LAK predicts that Va<sub>As</sub><sup>0</sup> in Ga<sub>3</sub>AsSb<sub>2</sub> in P3m1, #156 (supercell size: 24 atoms) (remark: doubtful) has a D(E) averaged from about 0.4 eV below to about 0.4 eV above E<sub>F</sub> of 0.137 states/eV per atom.
LDA (VWN) gives the molybdenum rhenium sulfide MoReS<sub>4</sub> in C2/m, #12 a D(E) averaged from about 0.4 eV below to about 0.4 eV above E<sub>F</sub> of 0.451 states/eV per atom.
GGA-PBEsol gives S<sub>Ni</sub><sup>0</sup> in nickel sulfide NiS in P-3m1, #164 (supercell size: 36 atoms) a D(E) averaged from about 0.4 eV below to about 0.4 eV above E<sub>F</sub> of 0.738 states/eV per atom.
GGA-PBEsol predicts that intermetallic Fe<sub>3</sub>Co<sub>2</sub>Ni<sub>3</sub> in Pm, #6 has a D(E) averaged from about 0.4 eV below to about 0.4 eV above E<sub>F</sub> of 1.048 states/eV per atom, a spin polarization near the Fermi level of -36.27 %, a largest single-site spin moment (m<sub>max</sub>) of 2.462 μ_B and a mixing energy relative to Fe<sub>3</sub>Co<sub>5</sub> and Fe<sub>3</sub>Ni<sub>5</sub> in the Amm2 structure of -18.86 meV/atom.
r2SCAN meta-GGA predicts that intermetallic Na<sub>9</sub>Cd<sub>2</sub>Ag<sub>16</sub> in Cmmm, #65 (two dopants in close proximity) has a D(E) averaged from about 0.4 eV below to about 0.4 eV above E<sub>F</sub> of 0.267 states/eV per atom.
GGA-PBEsol gives a neutral Si vacancy in tetragonal WSi2 in I4/mmm (27-atom cell) a D(E) averaged from about 0.4 eV below to about 0.4 eV above E<sub>F</sub> of 0.339 states/eV per atom.
r2SCAN meta-GGA predicts that CaSiGe in R3m, #160 has a D(E) averaged from about 0.4 eV below to about 0.4 eV above E<sub>F</sub> of 0.221 states/eV per atom and a mixing energy relative to CaSi<sub>2</sub> and CaGe<sub>2</sub> in the R-3m structure of 11.62 meV/atom.
GGA-PBEsol predicts that intermetallic TaNb in Pm-3m, #221 has a D(E) averaged from about 0.4 eV below to about 0.4 eV above E<sub>F</sub> of 1.329 states/eV per atom and an alloy formation energy referenced to the Im-3m phases of niobium and tantalum of -1.795 meV/atom.
GGA-PBEsol predicts that Pb<sub>Ba</sub> in barium iron niobium oxide Ba<sub>2</sub>FeNbO<sub>6</sub> in P4/mmm, #123 (substituted fraction x = 1/6) (remark: not the ground state) has a D(E) averaged from about 0.4 eV below to about 0.4 eV above E<sub>F</sub> of 0.234 states/eV per atom, a spin polarization near the Fermi level of -37.55 %, a M<sub>tot</sub> per cell of 11.65 μ_B and a largest single-site spin moment (m<sub>max</sub>) of 3.159 μ_B.
r2SCAN+SOC predicts that a neutral Ge vacancy in Ta2SiGe in Imm2 (32-atom cell) has a D(E) averaged from about 0.4 eV below to about 0.4 eV above E<sub>F</sub> of 0.447 states/eV per atom.
AM05 predicts that Bi<sub>Sn</sub> in GeSi<sub>2</sub>C<sub>2</sub>Sn in I-4m2, #119 (substituted fraction x = 1/5) has a D(E) averaged from about 0.4 eV below to about 0.4 eV above E<sub>F</sub> of 0.186 states/eV per atom.
GGA-PBEsol gives Rh<sub>2</sub>CoNiTiAl<sub>3</sub> in Amm2, #38 a D(E) averaged from about 0.4 eV below to about 0.4 eV above E<sub>F</sub> of 0.605 states/eV per atom.
r2SCAN+rVV10 gives Va<sub>W</sub><sup>0</sup> in tungsten boride WB in C2/c, #15 (supercell size: 32 atoms) a D(E) averaged from about 0.4 eV below to about 0.4 eV above E<sub>F</sub> of 0.307 states/eV per atom.
r2SCAN meta-GGA predicts that intermetallic Nb<sub>3</sub>Ga<sub>2</sub> in P4/mbm, #127 has a D(E) averaged from about 0.4 eV below to about 0.4 eV above E<sub>F</sub> of 0.391 states/eV per atom.
r2SCAN meta-GGA gives N substituting for O (next to 3 Rh) in RhIrO4 in Pmn21 (12.5% N) a D(E) averaged from about 0.4 eV below to about 0.4 eV above E<sub>F</sub> of 0.413 states/eV per atom.
GGA-PBE predicts that Va<sub>Zr</sub><sup>0</sup> (site 2 of 2) in zirconium tantalum carbide Zr<sub>3</sub>TaC<sub>4</sub> in R-3m, #166 (supercell size: 32 atoms) has a D(E) averaged from about 0.4 eV below to about 0.4 eV above E<sub>F</sub> of 0.289 states/eV per atom.
GGA-PBE predicts that Bi substituting for Si (next to 3 Co and 6 Ti) in TiCoSi in P31m (1 in 9) has a D(E) averaged from about 0.4 eV below to about 0.4 eV above E<sub>F</sub> of 0.777 states/eV per atom.
r2SCAN meta-GGA predicts that Mo<sub>W</sub> in hP12-WB<sub>2</sub> (substituted fraction x = 1/16) has a D(E) averaged from about 0.4 eV below to about 0.4 eV above E<sub>F</sub> of 0.260 states/eV per atom.
GGA-PBEsol predicts that Sc<sub>4</sub>C<sub>3</sub>N in Pm-3m, #221 has a D(E) averaged from about 0.4 eV below to about 0.4 eV above E<sub>F</sub> of 0.570 states/eV per atom.
GGA-PBEsol predicts that Ga substituting for Zn in LuNiZnIn in F-43m (1 in 8) has a D(E) averaged from about 0.4 eV below to about 0.4 eV above E<sub>F</sub> of 0.408 states/eV per atom.
MS2 predicts that SnSiGe<sub>2</sub> in Fmm2, #42 has a D(E) averaged from about 0.4 eV below to about 0.4 eV above E<sub>F</sub> of 0.329 states/eV per atom.
LAK gives hexagonal CoNiP (remark: doubtful) a D(E) averaged from about 0.4 eV below to about 0.4 eV above E<sub>F</sub> of 0.479 states/eV per atom.
PBE+D3(BJ) predicts that As<sub>S</sub> (site 3 of 3) in NbWS<sub>3</sub>Se in P3m1, #156 (16.7% As doping) (remark: doubtful) has a D(E) averaged from about 0.4 eV below to about 0.4 eV above E<sub>F</sub> of 0.575 states/eV per atom.
GGA-PBE gives Zr<sub>Nb</sub> in tantalum niobium nitride TaNbN<sub>2</sub> in Pmma, #51 (substituted fraction x = 1/8) a D(E) averaged from about 0.4 eV below to about 0.4 eV above E<sub>F</sub> of 0.223 states/eV per atom.
LAK predicts that Va<sub>Ti</sub><sup>0</sup> (14-fold site) in Ti<sub>6</sub>BSi<sub>2</sub> in P-62m, #189 (supercell size: 27 atoms) has a D(E) averaged from about 0.4 eV below to about 0.4 eV above E<sub>F</sub> of 0.750 states/eV per atom.
GGA-PBE predicts that Bi substituting for Ta (3-fold site) in Ta3CN2 in Amm2 (16.7% Bi) has a D(E) averaged from about 0.4 eV below to about 0.4 eV above E<sub>F</sub> of 0.355 states/eV per atom.
DFT-LDA predicts that Sc substituting for Zr in ZrTiSi4 in Amm2 (20% Sc) has a D(E) averaged from about 0.4 eV below to about 0.4 eV above E<sub>F</sub> of 0.274 states/eV per atom.
DFT-LDA predicts that Si<sub>Al</sub> in MgCu2-type CaAl<sub>2</sub> (substituted fraction x = 1/16) has a D(E) averaged from about 0.4 eV below to about 0.4 eV above E<sub>F</sub> of 0.490 states/eV per atom.
optB88-vdW predicts that Se<sub>N</sub> in rock-salt HfN (substituted fraction x = 1/16) has a D(E) averaged from about 0.4 eV below to about 0.4 eV above E<sub>F</sub> of 0.300 states/eV per atom.
GGA-PBE gives a neutral Mo vacancy (site 2 of 2) in WMo3N4 in P-3m1 (32-atom cell) a D(E) averaged from about 0.4 eV below to about 0.4 eV above E<sub>F</sub> of 0.394 states/eV per atom.
GGA-PBE predicts that Cu in I4/mmm, #139 (ε<sub>biaxial</sub> = -0.8%, strain plane (001)) has a D(E) averaged from about 0.4 eV below to about 0.4 eV above E<sub>F</sub> of 0.292 states/eV per atom.
Experiment gives VPt3 (phase not stated) an ordered moment of 1 μB (for V, 1.7 K, atomically ordered). r2SCAN meta-GGA gives VPt3 in Pm-3m a D(E) averaged from about 0.4 eV below to about 0.4 eV above E<sub>F</sub> of 0.864 states/eV per atom, a spin polarization near the Fermi level of 60.49 % and a largest single-site spin moment (m<sub>max</sub>) of 1.660 μ_B.